DFT results

half-Heusler TiPtSn in F-43m, start: HSE06
functional: G0W0@HSE06
minimum direct energy gap E_g from HSE06-based G₀W₀: 1.84 eV
difference between the lowest direct and fundamental band gaps (E_dir − E_g) from G₀W₀ on top of HSE06: 0.68 eV